First-principles data

Crystal & Space group & Case & Theory & Remark & Result \\
\hline
B4 ZnO & - & complex formed by a N-on-O substitution and an Ag-on-Zn substitution ($\mathrm{N_{O}}$–$\mathrm{Ag_{Zn}}$), charge +3, spin 1/2, about Cs symmetry, nucleus: Zn with 4 O at 1.91 to 2.00 Å, 4.39 Å from the atom with the most spin, mean of 2 alike & DD-PBE0 on HSE06 geometries & - & quadrupole coupling constant of ⁶⁷Zn -14.5 MHz; ∫(ρ↑ − ρ↓) dV over the atom's Voronoi cell -0.001 electrons \\
InGaZnO$_4$ & P2/m & complex formed by a Zn-on-Ga antisite defect and a W-on-In substitution ($\mathrm{Zn_{Ga}}$–$\mathrm{W_{In}}$), Ga and Zn ordered in rows, charge 0, spin 1, on the In site with 6 O at a mean 2.19 Å, about Cs symmetry, nucleus: Zn with 4 O at 1.93 to 2.05 Å, 3.56 Å from the atom with the most spin, mean of 2 alike & PBEsol on HSE06 geometries & sensitive to the k-mesh & quadrupole coupling constant of ⁶⁷Zn 11.2 MHz; ∫(ρ↑ − ρ↓) dV over the atom's Voronoi cell 0.003 electrons \\
beta-Ga$_2$O$_3$ & C2/m & complex formed by a Zn-on-Ga substitution and a Ca-on-Ga substitution ($\mathrm{Zn_{Ga}}$–$\mathrm{Ca_{Ga}}$), charge -1, spin 1/2, on the Ga site with 4 O at a mean 1.84 Å and the Ga site with 6 O at a mean 2.00 Å, about C1 symmetry, nucleus: Zn with 4 O at 1.88 to 1.97 Å, part of the defect, 1.97 Å from the atom with the most spin & DD-PBE0 on HSE06 geometries & - & quadrupole coupling constant of ⁶⁷Zn 28.6 MHz; ∫(ρ↑ − ρ↓) dV over the atom's Voronoi cell 0.006 electrons \\
hexagonal GaN & - & complex formed by a Zn-on-Ga substitution and an In-on-Ga substitution ($\mathrm{Zn_{Ga}}$–$\mathrm{In_{Ga}}$), charge 0, spin 1/2, about Cs symmetry, nucleus: Zn with 4 N at 1.98 to 2.13 Å, part of the defect, 2.13 Å from the atom with the most spin & r²SCAN on HSE06 geometries & - & quadrupole coupling constant of ⁶⁷Zn 30.9 MHz; ∫(ρ↑ − ρ↓) dV over the atom's Voronoi cell 0.039 electrons \\
3C-GaP & - & complex formed by a P vacancy and a Zn-on-Ga substitution ($\mathrm{V_{P}}$–$\mathrm{Zn_{Ga}}$), charge +1, spin 1/2, about C3v symmetry, nucleus: Zn with 3 P at 2.30 Å, part of the defect, 4.32 Å from the atom with the most spin & PBEsol on HSE06 geometries & this charge is never the stable one & quadrupole coupling constant of ⁶⁷Zn 57.9 MHz; ∫(ρ↑ − ρ↓) dV over the atom's Voronoi cell 0.050 electrons \\
bixbyite In2O3 & Ia-3 & Zn on In's site next to Zn on In's site, charge -1, spin 1/2, on the In site with 6 O at a mean 2.18 Å and the In site with 6 O at a mean 2.19 Å, about C1 symmetry, nucleus: Zn with 5 O at 2.05 to 2.16 Å, part of the defect, 2.58 Å from the atom with the most spin & HSE & this charge is never the stable one & quadrupole coupling constant of ⁶⁷Zn 17.4 MHz; asymmetry of the EFG tensor 0.21; ∫(ρ↑ − ρ↓) dV over the atom's Voronoi cell 0.004 electrons; N$_s$↑ − N$_s$↓ in the atom's PAW sphere -0.003 electrons; local p-channel spin population (PAW-sphere projection) -0.003 electrons; d-orbital spin population in the atom's PAW sphere 0.010 electrons \\